Task: estimate the DFT (r2SCAN) result for tetragonal ZrNi5P (P4/mmm, #123).
Answer: plasma energy 2.59 eV, √⟨v_F²⟩ 2.54 ×10⁵ m/s, ρλ 22.1 ×10⁻¹⁶ Ω m², minimum plasma energy ħω_p 2.43 eV, maximum Drude plasma frequency 2.66 eV and product of bulk resistivity and mean free path (ρ_0λ) along the optimal axis 18.9 ×10⁻¹⁶ Ω m²